DFT results

Within PBEsol, RbOH in P21/m is found to have a conduction-band effective mass of 0.42 m_0. PtHfS₄ in P2/m (+0.75% equibiaxial strain in (100)) was studied in MS2, where its conduction-band effective mass equals 0.45 m_0. Li₈S₃O in Pm3̄m ((001)-plane biaxial strain: +2.25%, cell clamped out of plane) was studied in PBEsol+D3(BJ), where its conduction-band effective mass equals 0.51 m_0. Within PBE, InGa7P5As3 in Cm (+2% uniaxial strain along [010]) is found to have a conduction-band effective mass of 0.05 m_0. Within RPBE, SrAl2TiO6 in I-42m is found to have a conduction-band effective mass of 1.50 m_0. Within LDA, TiO₂ in P6₄22 is found to have a conduction-band effective mass of 1.11 m_0. When TiO2 (anatase, I41/amd) is measured, the electron mass is 1 m_e (smallest effective mass, slightly oxygen-deficient). CaGe₄S₅ in I4/mmm was studied in vdW-DF-C09, where its conduction-band effective mass equals 0.11 m_0. Within PBE, TiCuRbN₂ in P4̄m2 is found to have a conduction-band effective mass of 0.44 m_0. Within GFN1-xTB (tight binding), a two-dimensional structure of WSeS (+0.75% uniaxial strain along the shortest lattice vector) is found to have a conduction-band effective mass of 0.42 m_0. Within PBEsol, a sheet of InSe is found to have a conduction-band effective mass of 0.31 m_0. W₂TeO₉ in Cmmm was studied in PBE, where its conduction-band effective mass equals 0.36 m_0. Within PBE, Ga₂ZnS₂Se₂ in Cmm2 is found to have a conduction-band effective mass of 0.16 m_0. Within r2SCAN+rVV10, Ta₂O₅ in Pmm2 (-3% equibiaxial strain in (001)) is found to have a conduction-band effective mass of 0.60 m_0. WSe₃ in P4/ncc (-3% equibiaxial strain in (001)) was studied in PBE+D3(BJ) (remark: doubtful: the gap is so narrow that the bands may be inverted), where its conduction-band effective mass equals 0.26 m_0. Within PBE, a two-dimensional structure of WS₂ is found to have a conduction-band effective mass of 0.31 m_0. Within rSCAN, Li₃PS₂Se₂ in Fmm2 (-3% strain applied along the [001] axis) is found to have a conduction-band effective mass of 0.61 m_0. AgNa₂I₃ in P3̄m1 was studied in TPSS, where its conduction-band effective mass equals 0.25 m_0. Within LDA, antifluorite K2Se in Fm-3m (-1.5% biaxial strain in the (001) plane) is found to have a conduction-band effective mass of 0.30 m_0. Within WC, SnHf₃S₈ in P2/m (remark: doubtful) is found to have a conduction-band effective mass of 0.39 m_0. ZnGeN₂ in R3̄m was studied in LDA, where its conduction-band effective mass equals 0.46 m_0. palmierite-type Sr₃P₂O₈ (-1% strain applied along the [112̄0] axis) was studied in r2SCAN, where its conduction-band effective mass equals 0.45 m_0. SnHfPb₂O₆ in P4/mmm (in the Pb₂TiSnO₆ lattice) was studied in r2SCAN (remark: doubtful), where its conduction-band effective mass equals 0.28 m_0. Cs2KScI6 in Fm-3m was studied in PBEsol (remark: doubtful), where its conduction-band effective mass equals 1.58 m_0. Within GLLB-SC, ordered GeS₀.₅Se₀.₅ in P2₁/m (+1.5% strain applied along the [010] axis) is found to have a conduction-band effective mass of 0.27 m_0.